Calculated properties

Calculations on the (11-20) surface of hexagonal YCuP (yttrium copper phosphide) (P-6m2) (11.7 Å film) with r²SCAN+SOC (remark: doubtful) yield a mean density of states in a window of roughly ±0.2 eV centred on EF of 0.554 states/eV per atom.

Calculations on the (100) tetragonal intermetallic ScRuPtSn surface (I-4m2) (10.7 Å film) with r2SCAN yield a mean density of states in a window of roughly ±0.2 eV centred on EF of 0.479 states/eV per atom.

Calculations on a (110)-cut slab of intermetallic TiV2 (about 9 Å thick) with HSE06 yield a mean density of states in a window of roughly ±0.2 eV centred on EF of 0.959 states/eV per atom.

With r²SCAN+D3(BJ)-ATM, we obtain for the (010) surface of HfNbTi2C4 (Cm) (6.3 Å film) a mean density of states in a window of roughly ±0.2 eV centred on EF of 0.445 states/eV per atom.